Computed values

1. Ta2RuPt (C2/m), (001) surface, 9.7 Å film: HSE06 (remark: doubtful: it includes the strain energy of another functional's geometry) γ_surf 2.38 J m⁻²
2. orthorhombic ordered PbSe0.6Te0.4(010) (Immm, orthorhombic), 6.3 Å film: r²SCAN γ_surf 0.14 J m⁻²